{"compound": "Ti2SrSnO6", "space_group": "P4mm, No. 99", "method": "MACE-MPA-0+D3(BJ) (machine-learned potential)", "remark": "doubtful: it relaxed to a cell whose proportions differ from the given one's by over 8%", "mean atomic volume [Å^3/atom]": 12.5}
{"compound": "ordered InSe0.5S0.5", "space_group": "P-6m2, No. 187", "system": "-1.6% biaxial strain in the (0001) plane", "method": "PBE+D3", "mean atomic volume [Å^3/atom]": 28.0}